First-principles data

Formula & Space group & System & Method & Result \\
\hline
KC3ON4H & C2/c & - & PBE0 & calculated Eg 4.5 eV \\
α-ZrSi & Pnma & (210) slab & GGA-PBEsol & surface energy γ 1.8 J/m^2 \\
CuBaGeO & I4/mmm & - & r2SCAN+rVV10 & modulus of rigidity 47 GPa; elastic modulus 118 GPa \\
GaRu2P & P21 & (102) slab & r2SCAN+rVV10 & surface energy γ 2.0 J/m^2 \\
In4Li3N4 & R3m & - & r²SCAN & modulus of rigidity 56 GPa; elastic modulus 140 GPa \\
SnBaLi2S4 & I-42m & - & r2SCAN+rVV10 & atomic volume 24 Å³ per atom \\
Pt5Ni6 & P1 & - & r²SCAN & enthalpy of formation -0.1 eV/atom \\
Ta7Cu3O19 & P63/m & - & HSE & calculated Eg 2.5 eV \\
Ce3O & P4/nmm & - & GGA-PBEsol & calculated Eg 0.0 eV \\
NbNaN2 & P2/c & - & HSE & enthalpy of formation -0.9 eV/atom \\
Ti3B20O6N20 & P1 & - & r²SCAN & D_calc 2.53 g/cm^3; E_hull (compound itself excluded from the hull) 36 meV/atom; cohesive energy 6.82 eV/atom \\
Sn3Th3Ba2C & P63/mcm & - & r²SCAN & enthalpy of formation -0.6 eV/atom \\